orthorhombic ordered Ge0.5Si0.5O2 [Cmmm, no. 65]; r2SCAN; lattice parameter along the a axis 6.045 Å; b 6.111 Å; lattice parameter c 2.770 Å